Computed values

| Crystal | System | Functional | Remark | Threshold defect concentration (10% decrease in lattice thermal conductivity κ_lat, 300 K) [cm^-3] | Threshold defect concentration (50% decrease in lattice thermal conductivity κ_lat, 300 K) [cm^-3] |
|---|---|---|---|---|---|
| 4H-SiC | gold incorporated on the silicon sublattice, 4H, Si(h) site, charge state -1, 2 unpaired electrons, free-carrier scattering neglected, directionally averaged | PBEsol (partly with r²SCAN force constants) + T-matrix and Boltzmann transport | the same calculation in r2SCAN missed its lab check on dopants that give free carriers; the defect's scattering is probably a little low; leaves out scattering by the defect's spin or reorientation; from a small supercell, whose images affect the defect strongly; rough, as its distortion may be an artifact of one k-point; the force constants are rough; sensitive to a small gap between the defect's levels | 9.1e+17 | 1.8e+19 |